| formula | symmetry | functional | result |
|---|---|---|---|
| BaSrTeBr2 | P2/m | r2SCAN+D3(BJ) | mean distance from Sr to its 6 nearest neighbours 3.211 Å; mean distance from Ba to its 6 nearest neighbours 3.352 Å |
| Sr2Hf3S8 | C2/m | r2SCAN meta-GGA | mean distance from Sr to its 6 nearest neighbours 2.973 Å |
| BaSr4O5 | C2/m | r2SCAN meta-GGA | mean distance from Sr to its 6 nearest neighbours 2.601 Å |
| Sr3Ca5N4F4 | Cm | r2SCAN meta-GGA | mean distance from Sr to its 6 nearest neighbours 2.595 Å; mean distance from Ca to its 6 nearest neighbours 2.573 Å |
| BaSr3CaO5 | Cm | r2SCAN meta-GGA | mean distance from Sr to its 6 nearest neighbours 2.585 Å; mean distance from Ca to its 6 nearest neighbours 2.498 Å |
| Sr3LaO4 | C2/m | r2SCAN meta-GGA | mean distance from Sr to its 6 nearest neighbours 2.589 Å |
| Sr5CaAs4P2 | Amm2 | r2SCAN meta-GGA | mean distance from Sr to its 6 nearest neighbours 3.153 Å |
| BaSr2CaSe4 | Cmmm | HSE06 hybrid DFT | mean distance from Sr to its 6 nearest neighbours 3.143 Å |